{"compound": "Ba4Pt3O9 (barium platinum oxide)", "space_group": "P1, no. 1", "method": "HSE06 with spin-orbit coupling where it matters, over all directions", "effective mass of electrons [mₑ]": 4.43}
{"compound": "ordered Mg0.25Zn0.75O", "space_group": "Cm, no. 8", "method": "HSE06 with spin-orbit coupling where it matters, over all directions", "effective mass of electrons [mₑ]": 0.29}
{"compound": "perite (BiPbO2Cl)", "method": "r2SCAN+rVV10", "effective mass of electrons [mₑ]": 0.34}
{"compound": "cubic ZrPbO3", "method": "HSE06 with spin-orbit coupling where it matters, over all directions", "effective mass of electrons [mₑ]": 0.32}
{"compound": "GeSeS", "space_group": "P21/c, no. 14", "method": "r2SCAN+rVV10, without spin-orbit coupling, over all directions", "effective mass of electrons [mₑ]": 0.78}
{"compound": "Ca3Al3N5 (calcium aluminum nitride)", "space_group": "P-1, no. 2", "method": "r2SCAN", "effective mass of electrons [mₑ]": 0.40}
{"compound": "Al2GeSe", "space_group": "I-42d, no. 122", "method": "r2SCAN, without spin-orbit coupling, over all directions", "effective mass of electrons [mₑ]": 0.41}
{"compound": "Cs2Zn3SnP4 (cesium zinc tin phosphide)", "space_group": "Ibam, no. 72", "method": "r2SCAN+rVV10, without spin-orbit coupling, over all directions", "effective mass of electrons [mₑ]": 0.27}